Simulation summary

| Compound | System | Theory | Remark | Formation energy relative to the unstrained crystal at -1.5% hydrostatic volume strain, charge -2, Fermi energy at the valence band edge [meV] | Formation energy relative to the unstrained crystal at +1.5% hydrostatic volume strain, charge -2, Fermi energy at the valence band edge [meV] | Change in defect formation energy at -2% biaxial strain in the (001) plane for charge state -2, with the Fermi level at the VBM [meV] | Change in defect formation energy at +2% biaxial strain in the (001) plane for charge state -2, with the Fermi level at the VBM [meV] | Strain-induced shift in formation energy for the lowest-energy defect orientation, uniaxial stress along [100], -1% strain, q = -2, E$_F$ = E$_{VBM}$ [meV] | Strain-induced shift in formation energy for the lowest-energy defect orientation, uniaxial stress along [100], +1% strain, q = -2, E$_F$ = E$_{VBM}$ [meV] |
|---|---|---|---|---|---|---|---|---|---|
| corundum (Al$_2$O$_3$) | hafnium-silicon pair (Hf$_{\mathrm{Al}}$–Si$_{\mathrm{Al}}$), lowest-energy structure taken separately for each charge | hybrid DFT (HSE06) | not checked against measurements | 639 | -634 | 1698 | -2075 | 287 | -375 |